Simulation summary

* delafossite AgAlO2 (space group R-3m), Rh substitutional on Ag (RhAg), substitution level 1/7: r2SCAN meta-GGA net spin moment of the cell 0.000 μB, largest spin moment on one atom 0.000 μB